Simulation summary

compound & space group & case & theory & remark & result \\
\hline
missing O atom with Cl added, near the boundary of amorphous HfO2 on amorphous InGaZnO4 & - & 5.7 Å into the amorphous HfO2 from interface 1 & HSE06 & one site in one model; shallow levels aren't counted; the passivant doesn't stay bonded at the defect; includes a wider rearrangement of the stack; its depth differs with its charge & stable charge with the Fermi level at the VBM of amorphous InGaZnO4 3 e; stable charge with the Fermi level at the CBM of amorphous InGaZnO4 1 e \\
cubic HfC & Fm-3m & substitutional Ga impurity at the Hf site & PBEsol on r²SCAN geometries & not checked against measurements & solution energy (against bulk Ga and bulk Hf) 5.94 eV \\
amorphous InGaO_x (In/Ga = 3/1) & - & In atom (bonded to 6 O; 3.45 Å from the defect) at an O vacancy holding one H (charge -1; as H on metal; the missing O was bonded to 3 In and 1 Ga; nearest metals In at 1.9 Å, In at 2.0 Å, Ga at 2.1 Å, In at 2.7 Å and Ga at 3.7 Å) & HSE06 on r²SCAN geometries & such values missed their lab check, which had only other elements; a learned potential made the glass; it may ionize in a larger cell; metals trap two of the electrons, and in HSE06 such forms are almost never as stable as charge +1; the sign means little, as η is near 1 & quadrupole coupling C_Q of ¹¹⁵In -93 MHz \\
N2* on hfac-precovered Rh(111) (1.3 hfac/nm²) & - & 1.57 nm² cell, hfac: hexafluoroacetylacetonate & optB88-vdW//rev-vdW-DF2 & the same calculation in rev-vdW-DF2 missed its lab check on clean surfaces & adsorption energy (negative if bound) -0.72 eV \\
wurtzite ZnO with scandium substituted on 12.5% of cation sites and a compensating cation-vacancy concentration of 6.25% of cation sites & - & stress-free, one quasi-random Zn39Sc6O48 cell, single domain & r²SCAN+rVV10 & not checked against measurements & piezoelectric constant e33 1.68 C/m²; piezoelectric constant e31 -0.46 C/m²; piezoelectric constant e15 -0.36 C/m²; piezoelectric constant e31,f of a clamped film -1.56 C/m² \\
gas-phase protolysis MoH2(EtCp)2 + CH3OH → MoH(CH3O)(EtCp)2 + H2 & - & - & PBE0-D3(BJ)//ωB97X-D3(BJ) & the same calculation in ωB97M-V missed its lab check on activation energies & activation enthalpy at 298 K (from separated reactants, singlet path) 213.8 kJ/mol \\
reaction TiBr* → Ti* + Br* on Si/Ti-terminated C54-TiSi2(131) (axes a < b < c) & - & - & RPBE//rev-vdW-DF2 & - & activation barrier from the adsorbed reactant 0.76 eV \\
an extra K atom in amorphous Zr41Si11N48 & - & relaxed from the largest voids, mean over sites & r2SCAN & a learned potential made the glass & Bader charge of K (at the easiest hop's saddle) 0.70 e; Bader volume of K (at the easiest hop's saddle) 16.4 Å³; magnetic moment of K (at the easiest hop's saddle) 0 μB; distance from K to its nearest atom (at the easiest hop's saddle) 2.51 Å \\
perovskite CaTiO3 with 2 Na for Ca and 2 Nb for Ti in 8 formula units & - & one quasi-random cell, stress-free, space group P1, pseudocubic axes a ≤ b ≤ c & r²SCAN+rVV10 & not checked against measurements & lattice constant a 3.823 Å; lattice constant b 3.826 Å; lattice constant c 3.843 Å; volume per formula unit 56.21 Å³ \\
a-SiO2 surface at a coverage of 4.1 OH/nm² & - & band of the symmetric N-C stretch of CH3 bonded to N (2 modes per cell) at the reacting site before the step O-H* + O-Hf(C5H5)(NMe2)2* → (O)2Hf(C5H5)(NMe2)* + HNMe2 (earlier: HfCp(NMe2)3 binds at O-H and loses NMe2 as HNMe2), 1.5 nm² cell & PBEsol & not checked against measurements; one small patch, and a learned potential made the glass & infrared intensity (per cell, field normal to the surface) 33 km/mol \\
4H-SiC & - & substitutional vanadium impurity at the Si site neighboring F at an interstitial site, 4H polytype, charge -2, spin 1, on the hexagonal site of Si, about Cs symmetry, nucleus: F with 2 Si at 1.86 Å and 1 V at 1.92 Å, part of the defect, 1.92 Å from the atom with the most spin & r²SCAN on HSE06 geometries & - & net spin on the atom (in its Voronoi cell) 0.035 electrons \\
β-Si3N4 & - & substitutional Se impurity at the N site, charge -2, spin 1/2, on the N site with 3 Si at a mean 1.74 Å, about C1 symmetry, nucleus: Si with 3 N at 1.78 to 1.81 Å and 1 Se at 2.33 Å, with the most spin & HSE06 & this charge is never the stable one & net spin on the atom (in its Voronoi cell) 0.348 electrons; net s spin on the atom (in its PAW sphere) 0.049 electrons; net p spin on the atom (in its PAW sphere) 0.094 electrons; net d spin on the atom (in its PAW sphere) 0.019 electrons \\
Ti substituting for Al at the coincidence interface of RuAl(110) with O-terminated α-quartz SiO2(0001) & - & one solute atom per 1.26 nm², matched at 10:6 surface cells, rotated by 0°, SiO2 strained by 1.1% and -1% & RPBE & the same calculation in r2SCAN missed its lab check; an idealized interface, with no sites tried inside the SiO2; the partner has distorted; the host has moments that may be an artifact; the interface was relaxed in a higher electronic state; the conductor would break within itself first; the fracture surfaces are metastable; the bare oxygen-rich face may have a lower form & Rice-Wang change in the work of separation per solute atom (negative if embrittling) (solute on the RuAl fracture surface) 0.57 eV \\
fluorinated monoclinic HfO2(-111), with 18.3 F per nm² & - & reaction Hf* + 4 F* + 2 CF3COOH(g) → Hf vacancy + HfF2(CF3COO)2(g) + 2 HF(g) at a top Hf atom (originally bonded to 6 F; already out on the surface, 6.3 Å from its lattice site), in a rebuilt form of the surface, 1.31 nm² cell & RPBE//r²SCAN+rVV10 & r2SCAN+rVV10 missed its lab check on which materials etch; the surface has many rebuilt forms, and lower ones may exist; the surface is metastable, as it has a lower form & overall reaction energy per atom removed 1.75 eV \\
hydroxylated cubic bixbyite In2O3(111) (3.4 bridging OH/nm²) & - & surface In atom (bonded to 5 O, and to F of the adsorbate; 1.4 Å below the adsorbate-free surface's top heavy atom; one of 2 alike) beside reacted MoF6 (split into F5MoO (with O from the slab, on In) and F (on In)), coverage 0.56 per nm² & PBEsol ΔSCF on r²SCAN+rVV10 geometries & its lab check passed, but had no case like this; its calibration, in a metal, may not carry over; other products may be lower & core-level In 3d5/2 binding energy (from the vacuum level of the adsorbate-free surface, calibrated to one measured line) 448.67 eV \\
fully strained Si0.75Ge0.25 on Si(001) & - & Si atom (bonded to 3 Si at 2.35 Å and 1 Ge at 2.39 Å; 2.4 Å from the defect's centre; 7.6 Å into the Si0.75Ge0.25 from the other interface) at interstitial H (charge -1; 7.8 Å into the Si0.75Ge0.25 from the interface) in a stack & HSE06 ΔSCF & atoms' shifts narrowly missed their lab check; one small model of the interface; the frozen core made Si's shifts 12% too large in test molecules & core-level Si 2p binding-energy shift (relative to the mean line inside the Si0.75Ge0.25 without the defect) -0.33 eV \\
5-atom Cu cluster on the bare, p(2×2)-reconstructed Ge(100) surface with buckled dimers & - & - & r²SCAN+rVV10 & this method missed its lab check; reactions weren't searched for, so a lower one may exist & energy of a form that breaks surface bonds, relative to the lowest intact form -0.82 eV \\
third transition state in the aqueous cleavage of the Si-O bond of Si(OH)3-OAl(OH)2(H2O) (a cluster model of a silicate of Al) by water (helped by H3PO4) & - & 3 further explicit waters, etchant at 1 mol/L, associative path; at this point: Si-O breaks & B3LYP-D4/C-PCM & - & Si-O distance (bond to the leaving group) 2.253 Å; magnitude of the imaginary frequency 159 cm-1 \\
diffusion of the Co self-interstitial along the coincidence interface of B20 CoSi(001) with Ta-terminated WC-type TaN(0001) & - & matched at 8:21 surface cells, rotated by 0°, TaN strained by -0.5% and -1.5% & RPBE & the same calculation in r2SCAN missed its lab check; an idealized interface; the defect's lowest form includes an antisite, and might come apart; not relaxed in its magnetic state; the interface was relaxed in a higher electronic state & segregation energy from the same defect in bulk CoSi (negative if bound) -2.97 eV \\
Mg3CdTe4 & P-43m & interstitial Co, an ordered alloy & HSE06 & a lower state may be missing; this method missed its lab check & highest stable charge 2 e; lowest stable charge -1 e \\
cubic Sc2O3 & - & N–H complex (N_O–H_i), in its lowest form at each charge & HSE06 & the pair may not be bound; the supercell may bias an open shell's anisotropy; not checked against measurements & slope of the formation energy with tensile biaxial strain in the (001) plane (charge +3, Fermi level at the valence band top, minimum over orientations) -213 meV/%; slope of the formation energy with tensile biaxial strain in the (001) plane (charge +3, Fermi level at the valence band top, maximum over orientations) -26 meV/%; slope of the formation energy with tensile strain under uniaxial stress along [110] (charge +3, Fermi level at the valence band top, minimum over orientations) -100 meV/%; slope of the formation energy with tensile strain under uniaxial stress along [110] (charge +3, Fermi level at the valence band top, maximum over orientations) 19 meV/% \\
clean (010) surface of the β polymorph of Ga2O3 & - & band of the antisymmetric C-H stretch of CH3 bonded to N (the higher in wavenumber of 2 such; 2 modes per cell) at the reacting site after the step SiMe3(NMe2) → SiMe3* + NMe2*, 1.4 nm² cell & PBEsol & not checked against measurements; the product may have lower forms; rough, from few k-points & infrared intensity (per cell, summed over both in-plane directions) 80 km/mol \\
amorphous InGaO_x (In/Ga = 1/2) & - & Ga atom (bonded to 4 O; 3.61 Å from the defect) at an O vacancy holding one H (charge -1; as H on metal; the missing O was bonded to 2 Ga; nearest metals Ga at 1.4 Å, Ga at 1.7 Å, Ga at 2.6 Å, In at 2.9 Å and In at 3.5 Å) & HSE06 on r²SCAN geometries & such values missed their lab check; a learned potential made the glass; metals trap two of the electrons, and in HSE06 such forms are almost never as stable as charge +1 & quadrupole coupling C_Q of ⁷¹Ga 14.8 MHz \\
ZrSiO4 & I41/amd & Ta migration by the interstitial mechanism, path: the lowest for long-range travel along one line, charge +2 & HSE06 & the supercell may bias an open shell's anisotropy; not checked against measurements & slope of the migration barrier with tensile biaxial strain in the (001) plane -125 meV/%; slope of the migration barrier with tensile strain under uniaxial stress along [100] (minimum over orientations) -63 meV/%; slope of the migration barrier with tensile strain under uniaxial stress along [100] (maximum over orientations) -56 meV/% \\
the reaction Al(Cp)* → Al* + (Cp)* on Al-terminated NiAl(100) & - & - & optB88-vdW//rev-vdW-DF2 & this method puts whole depositions too far uphill; an adsorbate's ring lies on the surface, and has nearly left its metal & reaction energy (each species adsorbed separately) -0.94 eV \\
zinc-blende SiGe & F-43m & P–P complex (P_Ge–P_Si), an ordered alloy, charge +1, spin 1/2, about C3v symmetry & HSE06 & - & net spin on all the Ge atoms 0.20 electrons; net spin on all the P atoms 0.60 electrons; net spin on all the Si atoms 0.20 electrons \\
tetragonal CuAl2 & I4/mcm & random distribution of W on the Al sublattice, 6.2 per 100 lattice sites, or 9% of the Al sites & PBEsol & - & shortest distance from W to the nearest W 2.41 Å; shortest distance from W to the nearest Cu 2.59 Å; shortest distance from W to the nearest Al 2.53 Å; shortest distance from Cu to the nearest Cu 2.31 Å; shortest distance from Cu to the nearest Al 2.40 Å; shortest distance from Al to the nearest Al 2.57 Å \\
Ru(cymene)(tmm) adsorbed on Ru(0001) precovered with 7.5 NH per nm² & - & 1.59 nm² cell, cymene: p-cymene, tmm: trimethylenemethane & optB88-vdW//rev-vdW-DF2 & the same calculation in rev-vdW-DF2 missed its lab check on clean surfaces; the layer has a lower arrangement that the search missed & adsorption energy (negative if bound) -1.21 eV \\
gaseous RhCp(PF3) & - & name: (cyclopentadienyl)(trifluorophosphine)rhodium & G0W0@ωB97X-D3(BJ)//ωB97X-D3(BJ) & not checked against measurements; a ground state's spin is unsure & binding energy of occupied level 7 (counted from the highest, with levels of like energy grouped) 12.6 eV; binding energy of occupied level 8 (counted from the highest, with levels of like energy grouped) 13.5 eV; binding energy of occupied level 9 (counted from the highest, with levels of like energy grouped) 14.0 eV; binding energy of occupied level 10 (counted from the highest, with levels of like energy grouped) 14.5 eV; binding energy of occupied level 11 (counted from the highest, with levels of like energy grouped) 15.2 eV; binding energy of occupied level 12 (counted from the highest, with levels of like energy grouped) 15.7 eV \\
cubic Ir & Fm-3m & cleavage along a (111) plane decorated with H interstitials, 5.21 H per nm² or 1 per 3 primitive cells of the plane, neutral cell, cut between atomic planes 2.22 Å apart & r2SCAN & - & change in the relaxed work of separation per H atom (its segregation energy from the crystal to the new surface, negative if it embrittles) -1.62 eV; relative change in the relaxed work of separation (from the pure crystal's) -26.8 % \\
bare monoclinic HfO2(001) & - & surface Hf atom (bonded to 6 O, and to O of the adsorbate; 1.2 Å below the adsorbate-free surface's top heavy atom) beside intact adsorbed RuO4, coverage 0.95 per nm² & HSE06 ΔSCF on r²SCAN+rVV10 geometries & its lab check passed, but had no case like this; the surface is metastable, as it has a lower form; its calibration, in a metal, may not carry over; a bond of the surface opens; less sure for a transition metal in a compound & core-level Hf 4f7/2 binding energy (from the vacuum level of the adsorbate-free surface, calibrated to one measured line) 21.98 eV \\
wet-etch step in which HF in water breaks the Ti-O bond of the TiO2 cluster model Ti(OH)3-OTi(OH)3 & - & 1 further explicit water, etchant at 1 mol/L, a path on which the metal first binds the new group & ωB97M-V/SMD//B3LYP-D4 & this method missed its lab check; the metal has fewer neighbors than in many solids, so may react far more easily than its film; the metal may hold too few waters; ωB97M-V's barriers on metals are below measured ones; forms with a further bridge, which can be much lower, were left out & gas-phase electronic part of the Gibbs energy barrier at 25 °C 63.1 kJ/mol; continuum solvation part of the Gibbs energy barrier at 25 °C -23.0 kJ/mol; zero-point part of the Gibbs energy barrier at 25 °C 10.9 kJ/mol; thermal enthalpy part of the Gibbs energy barrier at 25 °C -8.2 kJ/mol; entropic (-TΔS) part of the Gibbs energy barrier at 25 °C 16.5 kJ/mol \\